La2GaAlO6 (R-3), Hg substituting for Ga, 1 in 4
functional: vdW-DF-C09
net spin moment of the cell: 1 μB
largest spin moment on one atom: 0.162 μB

trigonal In₂LaN₃ (P3̄m1, No. 164), neutral Nᵢ defect, supercell of 24 atoms
functional: PBEsol
remark: doubtful: the moment doesn't fit the electron count, so bands are partly filled on this k-mesh
net spin moment of the cell: 0.875 μB
largest spin moment on one atom: 0.125 μB

monoclinic GeN₄Si₂ (Cc, No. 9), neutral Nᵢ defect, supercell of 28 atoms
functional: SCAN
net spin moment of the cell: 1 μB
largest spin moment on one atom: 0.348 μB

monoclinic Ge₃N₈Si₃ (C2, No. 5), Bi_Si defect (site 1 of 2), substitution level 1/6
functional: PBEsol
remark: doubtful: the moment doesn't fit the electron count, so bands are partly filled on this k-mesh
net spin moment of the cell: 0.806 μB
largest spin moment on one atom: 0.097 μB

tetragonal barium ferroniobate (P4/mmm, No. 123), neutral Cuᵢ defect, supercell of 30 atoms
functional: HSEsol
remark: not the ground state
net spin moment of the cell: 14.24 μB
largest spin moment on one atom: 3.939 μB

SrPbTi2O6 (Pmm2), neutral O vacancy (site 1 of 4), 30-atom cell
functional: PBEsol
remark: doubtful
net spin moment of the cell: 0.104 μB
largest spin moment on one atom: 0.047 μB

TlSbO2 (P4mm), Zn substituting for Tl, under -2.25% of biaxial strain in the (001) plane (on the ordered crystal's own axes), 25% Zn
functional: revTPSS
net spin moment of the cell: 0.904 μB
largest spin moment on one atom: 0.141 μB

w-aluminium nitride, C_N defect, x_C = 6.25%
functional: PBE
net spin moment of the cell: 0.999 μB
largest spin moment on one atom: 0.278 μB

monoclinic Ge₅N₈Si (Pm, No. 6), Al_Ge defect (site 5 of 5), substitution level 1/10
functional: LDA
remark: doubtful: the moment doesn't fit the electron count, so bands are partly filled on this k-mesh
net spin moment of the cell: 0.586 μB
largest spin moment on one atom: 0.234 μB

monoclinic MgO₆Zn₅ (Cm, No. 8), neutral v_Zn defect (site 4 of 5), supercell of 24 atoms
functional: BLYP
net spin moment of the cell: 2 μB
largest spin moment on one atom: 0.413 μB

tetragonal I₂Li₄Se₂Sr (P4/mmm, No. 123), neutral v_I defect (8-fold site), supercell of 36 atoms
functional: r2SCAN
net spin moment of the cell: 1 μB
largest spin moment on one atom: 0.009 μB

chalcopyrite As₂BeSi (I4̄2d, No. 122), S_As defect, substitution level 1/16
functional: PBEsol
remark: doubtful
net spin moment of the cell: 0.302 μB
largest spin moment on one atom: 0.020 μB

trigonal CrHfN₃Zr (P3m1, No. 156), neutral Nᵢ defect, supercell of 36 atoms
functional: HSE06
net spin moment of the cell: 1.085 μB
largest spin moment on one atom: 2.376 μB

6H-carborundum (P6₃mc, No. 186), Sb_Si defect (site 2 of 3), substitution level 1/24
functional: PBE
remark: doubtful
net spin moment of the cell: 0.378 μB
largest spin moment on one atom: 0.018 μB

rhombohedral Cd₅Se₆Zn (R3, No. 146), neutral v_Cd defect (site 3 of 3), supercell of 24 atoms
functional: AM05
remark: doubtful: the moment doesn't fit the electron count, so bands are partly filled on this k-mesh
net spin moment of the cell: 1.356 μB
largest spin moment on one atom: 0.175 μB

orthorhombic FeHSe₂ (Pnnm, No. 58), Mg_Fe defect, (001) biaxial strain ε∥ = +0.8% (ordered-cell indexing), 25% Mg
functional: PW91
net spin moment of the cell: 3.466 μB
largest spin moment on one atom: 1.101 μB

tetragonal As₂In₃Sb (I4̄m2, No. 119), Ge_Sb defect, substitution level 1/5
functional: HSE06
net spin moment of the cell: 1 μB
largest spin moment on one atom: 0.076 μB

cubic F₆K₂MgZn (Fm3̄m, No. 225), Tl_Mg defect, x_Tl = 14.3%
functional: r2SCAN
net spin moment of the cell: 1 μB
largest spin moment on one atom: 0.195 μB

trigonal FeMnNi (P3m1, No. 156), neutral Mn_Fe defect, supercell of 27 atoms
functional: PBEsol
remark: doubtful
net spin moment of the cell: 0.323 μB

trigonal ClPZr (P3m1, No. 156), neutral v_Cl defect, (0001)-oriented, in-plane biaxial strain of +2.4%, supercell size 27 atoms
functional: LDA
remark: doubtful
net spin moment of the cell: 0.000 μB
largest spin moment on one atom: 0.000 μB

rhombohedral GeMg₂O₆Si (R3, No. 146), neutral Mg_Si defect, supercell of 40 atoms
functional: r2SCAN
net spin moment of the cell: 2 μB
largest spin moment on one atom: 0.192 μB

CdZnTe2 (R3m), Mn substituting for Zn, 14.3% Mn
functional: PBE
net spin moment of the cell: 5.001 μB
largest spin moment on one atom: 4.221 μB

rhombohedral scandium trichloride (R3̄, No. 148), Zr_Sc defect, x_Zr = 12.5%
functional: PBE+D3(BJ)
net spin moment of the cell: 0.997 μB
largest spin moment on one atom: 0.479 μB

rhombohedral CNNaO (R3m, No. 160), Hg_Na defect, substitution level 1/8
functional: LDA
remark: doubtful: the moment doesn't fit the electron count, so bands are partly filled on this k-mesh
net spin moment of the cell: 0.875 μB
largest spin moment on one atom: 0.185 μB